When Y4MgAg3 (Pmmm) is calculated with r2SCAN, the unscreened plasma energy of free electrons is 3.49 eV, the least unscreened plasma energy over polarisations is 3.13 eV, the lowest plasmon is 11.21 eV, the plasmonic quality −ε1/ε2 at 633 nm is 0.30, the sunlight absorbed by an opaque piece is 41 % and the daylight through a 10 nm film is 41 %. When La2Ir3CuAs4 (P-4m2) is calculated with r2SCAN, the unscreened plasma energy of free electrons is 3.77 eV, the least unscreened plasma energy over polarisations is 2.61 eV, the lowest plasmon is 16.64 eV, the sunlight absorbed by an opaque piece is 48 %, the daylight through a 10 nm film is 41 % and the width of hyperbolic range is 0.00 eV. When Zn7Ga12Al (R-3) is calculated with r2SCAN, the unscreened plasma energy of free electrons is 6.16 eV, the least unscreened plasma energy over polarisations is 6.01 eV, the lowest plasmon is 13.44 eV, the plasmonic quality −ε1/ε2 at 633 nm is 1.3, the sunlight absorbed by an opaque piece is 15 % and the daylight through a 10 nm film is 9 %. When Au2CuGa (P4/mmm) is calculated with r2SCAN, the unscreened plasma energy of free electrons is 8.16 eV, the least unscreened plasma energy over polarisations is 7.97 eV, the lowest plasmon is 12.13 eV, the plasmonic quality −ε1/ε2 at 633 nm is 1.0, the sunlight absorbed by an opaque piece is 25 % and the daylight through a 10 nm film is 31 %. We ran r2SCAN on SrMnGe3 (P6_3/mmc) and found that its unscreened plasma energy of free electrons is 2.91 eV, its least unscreened plasma energy over polarisations is 2.78 eV, its lowest plasmon is 15.75 eV, its sunlight absorbed by an opaque piece is 44 %, its daylight through a 10 nm film is 18 % and its width of hyperbolic range is 0.00 eV. When YNiC (P4_2/mmc) is calculated with r2SCAN, the unscreened plasma energy of free electrons is 3.66 eV, the least unscreened plasma energy over polarisations is 1.15 eV, the lowest plasmon is 14.57 eV, the sunlight absorbed by an opaque piece is 51 %, the daylight through a 10 nm film is 34 % and the width of hyperbolic range is 0.23 eV. When CaPtAl11 (C2/m) is calculated with r2SCAN, the unscreened plasma energy of free electrons is 6.17 eV, the least unscreened plasma energy over polarisations is 5.07 eV, the lowest plasmon is 15.63 eV, the plasmonic quality −ε1/ε2 at 633 nm is 0.85, the sunlight absorbed by an opaque piece is 21 % and the daylight through a 10 nm film is 12 %. When Y2ScGa (P4/mmm) is calculated with r2SCAN, the unscreened plasma energy of free electrons is 2.62 eV, the least unscreened plasma energy over polarisations is 1.56 eV, the lowest plasmon is 12.98 eV, the sunlight absorbed by an opaque piece is 46 %, the daylight through a 10 nm film is 26 % and the width of hyperbolic range is 0.00 eV.